Simulation summary

| formula | method | remark | result |
|---|---|---|---|
| hexagonal Hf(0001) grown on cubic Li<sub>2</sub>Te(111) | r2SCAN+rVV10 | this method failed a lab check: work of separation | interfacial work of separation 0.89 J m⁻² |
| cubic CdS(100) grown on tetragonal AcOCl(001) | r2SCAN+rVV10 with HSE06 band edges | - | ΔE<sub>v</sub> (CdS relative to AcOCl) 1.22 eV; ΔE<sub>c</sub> (CdS relative to AcOCl) -2.36 eV |
| Al<sub>0.875</sub>Ga<sub>0.125</sub>As<sub>0.625</sub>P<sub>0.375</sub>/InAlP (18.75% In), pseudomorphic on AlP<sub>0.625</sub>Sb<sub>0.375</sub>(001) | HSE06 + SOC | - | ΔE<sub>c</sub> (In<sub>0.1875</sub>Al<sub>0.8125</sub>P relative to Al<sub>0.875</sub>Ga<sub>0.125</sub>As<sub>0.625</sub>P<sub>0.375</sub>) -0.129 eV; ΔE<sub>v</sub> (Al<sub>0.875</sub>Ga<sub>0.125</sub>As<sub>0.625</sub>P<sub>0.375</sub> relative to In<sub>0.1875</sub>Al<sub>0.8125</sub>P) 0.238 eV; calculated E<sub>g</sub>(Al<sub>0.875</sub>Ga<sub>0.125</sub>As<sub>0.625</sub>P<sub>0.375</sub>) 1.789 eV; calculated E<sub>g</sub>(In<sub>0.1875</sub>Al<sub>0.8125</sub>P) 1.898 eV |
| cubic ScPdSb(110) grown on SiC(110) (F-43m) | r2SCAN+rVV10 with HSE06 band edges | - | ΔE<sub>v</sub> (ScPdSb relative to SiC) 1.65 eV; ΔE<sub>c</sub> (ScPdSb relative to SiC) -0.18 eV |